Within transition-state theory on PBE0-D3(BJ), the gas-phase reaction SiMe3Cl + H2O → SiMe3(OH) + HCl (remark: not checked against measurements; the barrier from the reactants' complex may be much higher) is found to have a log10 of the pseudo-first-order rate constant in s⁻¹ at 100 Pa of co-reactant and 200 °C of -8.8, a log10 of the pseudo-first-order rate constant in s⁻¹ at 100 Pa of co-reactant and 300 °C of -6.8 and a log10 of the pseudo-first-order rate constant in s⁻¹ at 100 Pa of co-reactant and 400 °C of -5.4.
Within transition-state theory on PBE0-D3(BJ), the gas-phase reaction ScCp3 + HF → ScCp2F + CpH (remark: not checked against measurements; the reactants first form a complex; the barrier from the reactants' complex may be much higher; at the collision or kT/h limit) is found to have a log10 of the pseudo-first-order rate constant in s⁻¹ at 100 Pa of co-reactant and 400 °C of 6.9.
Within transition-state theory on ωB97M-V//PBE0-D3(BJ), the gas-phase reaction Bi(OtBu)3 + NH3 → Bi(NH2)(OtBu)2 + tBuOH (remark: not checked against measurements; the barrier from the reactants' complex may be much higher) is found to have a log10 of the pseudo-first-order rate constant in s⁻¹ at 100 Pa of co-reactant and 200 °C of -5.8, a log10 of the pseudo-first-order rate constant in s⁻¹ at 100 Pa of co-reactant and 300 °C of -4.5 and a log10 of the pseudo-first-order rate constant in s⁻¹ at 100 Pa of co-reactant and 400 °C of -3.6.
Within transition-state theory on PBE0-D3(BJ), the gas-phase reaction TiMe4 + HF → TiMe3F + CH4 (remark: not checked against measurements; the reactants first form a complex; the barrier from the reactants' complex may be much higher) is found to have a log10 of the pseudo-first-order rate constant in s⁻¹ at 100 Pa of co-reactant and 200 °C of 4.0, a log10 of the pseudo-first-order rate constant in s⁻¹ at 100 Pa of co-reactant and 300 °C of 3.9 and a log10 of the pseudo-first-order rate constant in s⁻¹ at 100 Pa of co-reactant and 400 °C of 3.8.
the gas-phase reaction MoCl4(NCMe)2 + H2 → MoHCl3(NCMe)2 + HCl (NCMe: acetonitrile) was studied in transition-state theory on ωB97M-V//PBE0-D3(BJ) (remark: not checked against measurements; oxidative addition wasn't searched), where its log10 of the pseudo-first-order rate constant in s⁻¹ at 100 Pa of co-reactant and 200 °C equals -10.8, its log10 of the pseudo-first-order rate constant in s⁻¹ at 100 Pa of co-reactant and 300 °C equals -8.3 and its log10 of the pseudo-first-order rate constant in s⁻¹ at 100 Pa of co-reactant and 400 °C equals -6.5.
Within transition-state theory on ωB97M-V//PBE0-D3(BJ), the gas-phase reaction Zn(iPr)2 + NH3 → Zn(iPr)(NH2) + C3H8 (remark: not checked against measurements; the barrier from the reactants' complex may be much higher) is found to have a log10 of the pseudo-first-order rate constant in s⁻¹ at 100 Pa of co-reactant and 200 °C of -9.9, a log10 of the pseudo-first-order rate constant in s⁻¹ at 100 Pa of co-reactant and 300 °C of -7.8 and a log10 of the pseudo-first-order rate constant in s⁻¹ at 100 Pa of co-reactant and 400 °C of -6.2.
the gas-phase reaction Pd(hfac)2 + HF → PdF(hfac) + Hhfac (hfac: hexafluoroacetylacetonato) was studied in transition-state theory on ωB97M-V//PBE0-D3(BJ) (remark: not checked against measurements; the saddle lies below the separated products; the barrier from the reactants' complex may be much higher), where its log10 of the pseudo-first-order rate constant in s⁻¹ at 100 Pa of co-reactant and 200 °C equals -7.8, its log10 of the pseudo-first-order rate constant in s⁻¹ at 100 Pa of co-reactant and 300 °C equals -4.5 and its log10 of the pseudo-first-order rate constant in s⁻¹ at 100 Pa of co-reactant and 400 °C equals -2.3.
the gas-phase reaction Ru(dmpd)2 + H2 → Ru(dmpd)H + Hdmpd (dmpd: 2,4-dimethylpentadienyl) was studied in transition-state theory on r2SCAN-D4//PBE0-D3(BJ) (remark: not checked against measurements; the saddle lies below the separated products; oxidative addition wasn't searched), where its log10 of the pseudo-first-order rate constant in s⁻¹ at 100 Pa of co-reactant and 200 °C equals -11.8, its log10 of the pseudo-first-order rate constant in s⁻¹ at 100 Pa of co-reactant and 300 °C equals -7.6 and its log10 of the pseudo-first-order rate constant in s⁻¹ at 100 Pa of co-reactant and 400 °C equals -4.7.
Within transition-state theory on PBE0-D3(BJ), the gas-phase reaction Ge(hmds)2 + H2O → Ge(hmds)(OH) + SiMe3(NHSiMe3) (hmds: bis(trimethylsilyl)amido) (remark: not checked against measurements; the barrier from the reactants' complex may be much higher) is found to have a log10 of the pseudo-first-order rate constant in s⁻¹ at 100 Pa of co-reactant and 200 °C of 0.6, a log10 of the pseudo-first-order rate constant in s⁻¹ at 100 Pa of co-reactant and 300 °C of 0.8 and a log10 of the pseudo-first-order rate constant in s⁻¹ at 100 Pa of co-reactant and 400 °C of 1.0.
the gas-phase reaction Rh(C5Me5)(chd) + H2 → RhH(chd) + C5Me5H (chd: 1,3-cyclohexadiene) was studied in transition-state theory on ωB97M(2)//PBE0-D3(BJ) (remark: not checked against measurements; the saddle lies below the separated products; far from the other functionals; oxidative addition wasn't searched), where its log10 of the pseudo-first-order rate constant in s⁻¹ at 100 Pa of co-reactant and 200 °C equals -20.2, its log10 of the pseudo-first-order rate constant in s⁻¹ at 100 Pa of co-reactant and 300 °C equals -14.8 and its log10 of the pseudo-first-order rate constant in s⁻¹ at 100 Pa of co-reactant and 400 °C equals -11.7.
the gas-phase reaction RuCpEt(CO)2 + HF → RuEtF(CO)2 + CpH was studied in transition-state theory on ωB97M(2)//PBE0-D3(BJ) (remark: not checked against measurements; the saddle lies below the separated products; the barrier from the reactants' complex may be much higher), where its log10 of the pseudo-first-order rate constant in s⁻¹ at 100 Pa of co-reactant and 200 °C equals -11.0, its log10 of the pseudo-first-order rate constant in s⁻¹ at 100 Pa of co-reactant and 300 °C equals -8.6 and its log10 of the pseudo-first-order rate constant in s⁻¹ at 100 Pa of co-reactant and 400 °C equals -7.0.
the gas-phase reaction Ta(NtBu)(NMe2)3 + H2O → Ta(NtBu)(NMe2)2(OH) + HNMe2 was studied in transition-state theory on r2SCAN-D4//PBE0-D3(BJ) (remark: not checked against measurements; the reactants first form a complex; the barrier from the reactants' complex may be much higher), where its log10 of the pseudo-first-order rate constant in s⁻¹ at 100 Pa of co-reactant and 200 °C equals 3.9, its log10 of the pseudo-first-order rate constant in s⁻¹ at 100 Pa of co-reactant and 300 °C equals 3.6 and its log10 of the pseudo-first-order rate constant in s⁻¹ at 100 Pa of co-reactant and 400 °C equals 3.4.